Simulation summary

Calculations on the C_{O}–F_{O} pair in quartz (SiO2) in P3_221 (μ_tot(q = +1) = 0 μB, μ_tot(q = 0) = 1 μB) with HSE06 + one-dimensional multiphonon theory (remark: depends on where the coupling is taken; such values missed their lab check badly, and real capture can be far faster) yield a direct multiphonon hole capture cross-section at 300 K, charge state 0 of 1.5e-15 cm², a direct multiphonon hole capture cross-section at 150 K, charge state 0 of 1.9e-15 cm², a direct multiphonon hole capture cross-section at 450 K, charge state 0 of 1.4e-15 cm², a nonradiative hole capture coefficient at 300 K, direct multiphonon emission, for a centre initially in charge state 0 of 8.7e-09 cm³/s and an activation energy of the hole capture cross section near 300 K for charge state 0 of -0.01 eV.